Simulation summary

Compound	Space group	System	Functional	Remark	Result	experimental value
argutite (GeO₂)	-	applied [001]–[100] shear of +1.5%	MACE-MPA-0 (machine-learned potential)	-	strain energy 0.946 meV atom⁻¹; shear stress 2.076 GPa	-
trigonal Li₂BaCaAs₂	P3̄m1, no. 164	-	DFT-r2SCAN	-	frequency of the lowest Γ-point optical mode (negative values denote imaginary frequencies) 74.34 1/cm	-
GaAl2BAs4	Pmm2	-	DFT-PBEsol	-	cell volume per atom 20.2 Å³/atom	-
SiGe	P21	-3% uniaxial strain along [100]	DFT-PBEsol	-	strain energy 9.509 meV atom⁻¹; uniaxial tensile stress (negative in compression) -5.398 GPa	-
cubic TiRuIrGa	F4̄3m, no. 216	-	DFT-r2SCAN	-	ΔEf -0.90 eV/atom	-
Cd3ZnSe3Te	Cm	at 3 GPa	PET-OMAD-S (machine-learned potential)	-	cell volume per atom 26.6 Å³/atom	-
MgO	P63/m	-	DFT-HSE06	doubtful: it includes the strain energy of another functional's geometry	ΔEf -2.63 eV/atom	MgO (periclase, Fm-3m): formation enthalpy = -143.84 kcal/mol
tetragonal CaLa₂Ga₃	P4/mmm, no. 123	+2.4% [001] uniaxial strain, lateral dimensions fixed	DFT-HSE06	-	calculated E_gap 0.00 eV	-